Simulation summary

r2SCAN on HSE06 geometries predicts that the S_O-O_i complex in α-quartz SiO2 (charge +1, spin 1/2, about C1 symmetry, nucleus: Si with 3 O at 1.57 to 1.59 Å and 1 S at 2.17 Å, 2.17 Å from the atom with the most spin) has an atomic spin population (Voronoi partitioning) of 0.000 electrons.

PBEsol on HSE06 geometries gives the point defect Ta_Al in wurtzite AlN in P6_3mc, No. 186 (charge -1, spin 3/2, about Cs symmetry, nucleus: Al with 4 N at 1.85 to 1.92 Å, 2.93 Å from the atom with the most spin, mean of 2 alike) (remark: sensitive to the k-mesh) an atomic spin population (Voronoi partitioning) of 0.043 electrons.

DD-PBE0 on HSE06 geometries gives Mo on In's site next to a vacancy of In in bixbyite In2O3 in Ia-3 (charge +1, spin 1/2, on the In site with 6 O at a mean 2.18 Å and the In site with 6 O at a mean 2.19 Å, about C1 symmetry, nucleus: In with 6 O at 2.11 to 2.27 Å, 2.22 Å from the atom with the most spin) (remark: this charge is never the stable one) an atomic spin population (Voronoi partitioning) of -0.006 electrons.

r2SCAN on HSE06 geometries gives Al on Si's site next to B on Si's site in beta-Si3N4 in P63/m (charge -1, spin 1/2, about Cs symmetry, nucleus: Si with 4 N at 1.73 to 1.76 Å, 3.22 Å from the atom with the most spin, mean of 2 alike) an atomic spin population (Voronoi partitioning) of 0.000 electrons.

r2SCAN on HSE06 geometries predicts that the Nb_Hf-Sn_Hf complex in m-HfO2 (charge 0, spin 1/2, about C1 symmetry, nucleus: Hf with 7 O at 2.05 to 2.26 Å, 4.04 Å from the atom with the most spin) has an atomic spin population (Voronoi partitioning) of 0.005 electrons.

r2SCAN on HSE06 geometries predicts that the point defect Rh_Si in 4H-SiC in P6_3mc, No. 186 (4H polytype, charge 0, spin 1/2, on the hexagonal site of Si, about Cs symmetry, nucleus: C with 3 Si at 1.86 to 1.89 Å and 1 Rh at 1.98 Å, 1.98 Å from the atom with the most spin) has an atomic spin population (Voronoi partitioning) of 0.056 electrons.

DD-PBE0 on HSE06 geometries predicts that the Al_Zr-Si_Hf complex in HfZrO4 in Pc, No. 7 (polar orthorhombic phase, Hf and Zr in alternate (001) planes, charge 0, spin 1/2, about C1 symmetry, nucleus: Si with 6 O at 1.74 to 1.86 Å, part of the defect, 1.79 Å from the atom with the most spin) (remark: a lower, rearranged state exists) has an atomic spin population (Voronoi partitioning) of -0.013 electrons.

DD-PBE0 on HSE06 geometries gives the N_O-N_O complex in rutile SnO2 in P4_2/mnm, No. 136 (charge 0, spin 1, about C2h symmetry, nucleus: Sn with 6 O at 2.06 to 2.07 Å, 3.79 Å from the atom with the most spin, mean of 4 alike) an atomic spin population (Voronoi partitioning) of 0.000 electrons.

HSE06 gives the Bi_Ge-P_Ge complex in diamond-cubic Ge in Fd-3m, No. 227 (at the measured lattice, charge +1, spin 1/2, about Cs symmetry, nucleus: Ge with 4 Ge at 2.44 to 2.45 Å, 5.95 Å from the atom with the most spin, mean of 2 alike) (remark: this charge is never the stable one) an atomic spin population (Voronoi partitioning) of 0.011 electrons, a s-orbital spin population in the atom's PAW sphere of 0.003 electrons and a l = 1 component of the spin population in the atom's PAW sphere of 0.003 electrons.

r2SCAN on HSE06 geometries gives the Cd_Ga-Sc_Ga complex in alpha-GaN (charge 0, spin 1/2, about Cs symmetry, nucleus: Cd with 4 N at 2.14 to 2.28 Å, part of the defect, 2.28 Å from the atom with the most spin) an atomic spin population (Voronoi partitioning) of 0.036 electrons.

r2SCAN on HSE06 geometries gives the F_O-Vac_O complex in HfSiO4 in I4_1/amd, No. 141 (charge 0, spin 1/2, about Cs symmetry, nucleus: Hf with 6 O at 2.09 to 2.26 Å and 1 F at 2.27 Å, 3.05 Å from the atom with the most spin) (remark: this charge is never the stable one) an atomic spin population (Voronoi partitioning) of 0.177 electrons.

HSE06 gives F on O's site next to Mg on Al's site in theta-Al2O3 in C2/m (charge +1, spin 1/2, on the O site with 3 Al at a mean 1.83 Å and the Al site with 6 O at a mean 1.93 Å, about C1 symmetry, nucleus: F with 2 Al at 1.78 to 2.09 Å and 1 Mg at 2.13 Å, part of the defect, 3.11 Å from the atom with the most spin) (remark: HSE06, which gave the structure, may spread the hole too far) an atomic spin population (Voronoi partitioning) of -0.001 electrons.

r2SCAN on HSE06 geometries gives the point defect Pb_Zr in monoclinic ZrO2 (charge -1, spin 1/2, about C1 symmetry, nucleus: O with 2 Zr at 2.03 to 2.06 Å and 1 Pb at 2.30 Å, 2.3 Å from the atom with the most spin) (remark: this charge is never the stable one) an atomic spin population (Voronoi partitioning) of 0.062 electrons.

PBEsol on HSE06 geometries gives the Al_Ti-F_O complex in rutile TiO2 in P4_2/mnm, No. 136 (charge -1, spin 1/2, about C1 symmetry, nucleus: Ti with 6 O at 1.92 to 2.00 Å, 3.57 Å from the atom with the most spin, mean of 2 alike) an atomic spin population (Voronoi partitioning) of 0.031 electrons.

PBEsol on HSE06 geometries gives the Sn_Ge-Vac_Si complex in zinc-blende SiGe in F-43m, No. 216 (an ordered alloy, charge +1, spin 1/2, about Cs symmetry, nucleus: Si with 4 Ge at 2.39 to 2.42 Å, 6.01 Å from the atom with the most spin, mean of 2 alike) (remark: sensitive to the k-mesh) an atomic spin population (Voronoi partitioning) of 0.019 electrons.

PBEsol on HSE06 geometries predicts that the Ga_Si-Mn_i complex in diamond cubic Si in Fd-3m, No. 227 (charge +1, spin 5/2, about C3v symmetry, nucleus: Mn with 1 Ga at 2.47 Å and 9 Si at 2.52 to 2.82 Å, part of the defect and with the most spin) has an atomic spin population (Voronoi partitioning) of 3.446 electrons.

DD-PBE0 on HSE06 geometries gives the As_Ga-Be_Ga complex in zinc-blende GaAs in F-43m, No. 216 (charge 0, spin 1/2, about Cs symmetry, nucleus: Ga with 4 As at 2.45 to 2.46 Å, 14.16 Å from the atom with the most spin) an atomic spin population (Voronoi partitioning) of 0.005 electrons.

DD-PBE0 on HSE06 geometries gives the point defect Nb_Ga in 3C-GaP (charge +1, spin 1/2, about D2d symmetry, nucleus: Ga with 4 P at 2.35 to 2.38 Å, 3.91 Å from the atom with the most spin, mean of 8 alike) an atomic spin population (Voronoi partitioning) of 0.015 electrons.

PBEsol on HSE06 geometries gives Mn on Si's site in Si2N2O in Cmc21 (charge 0, spin 3/2, about C1 symmetry, nucleus: Si with 1 O at 1.62 Å and 3 N at 1.72 to 1.73 Å, 2.97 Å from the atom with the most spin) an atomic spin population (Voronoi partitioning) of 0.011 electrons.

r2SCAN on HSE06 geometries predicts that the point defect Rh_Ti in tetragonal SrTiO3 in I4/mcm, No. 140 (charge +1, spin 1, about C1 symmetry, nucleus: Ti with 6 O at 1.85 to 2.14 Å, 3.99 Å from the atom with the most spin, mean of 2 alike) (remark: some of the distortion may be the host's own) has an atomic spin population (Voronoi partitioning) of -0.005 electrons.

PBEsol on HSE06 geometries gives the P_In-Si_In complex in zinc-blende InP in F-43m, No. 216 (charge +2, spin 1/2, about Cs symmetry, nucleus: In with 4 P at 2.54 to 2.63 Å, 6.7 Å from the atom with the most spin) an atomic spin population (Voronoi partitioning) of 0.027 electrons.

r2SCAN on HSE06 geometries gives the Zr_Y-Zr_Y complex in cubic Y2O3 in Ia-3, No. 206 (charge -1, spin 1/2, on the Y site with 6 O at a mean 2.28 Å and the Y site with 6 O at a mean 2.28 Å, about C1 symmetry, nucleus: Y with 6 O at 2.25 to 2.36 Å, 3.76 Å from the atom with the most spin) an atomic spin population (Voronoi partitioning) of 0.062 electrons.

DD-PBE0 on HSE06 geometries predicts that the point defect Y_La in hexagonal La2O3 (charge -1, spin 1/2, about Cs symmetry, nucleus: La with 7 O at 2.37 to 2.86 Å, with the most spin) (remark: the defect's images may have set the spin's place) has an atomic spin population (Voronoi partitioning) of 0.087 electrons.

DD-PBE0 on HSE06 geometries predicts that the La_Zr-Y_Zr complex in zircon-type ZrSiO4 (charge 0, spin 1, about C1 symmetry, nucleus: Si with 4 O at 1.60 to 1.62 Å, 6.5 Å from the atom with the most spin) (remark: the defect's images may have set the spin's place) has an atomic spin population (Voronoi partitioning) of -0.019 electrons.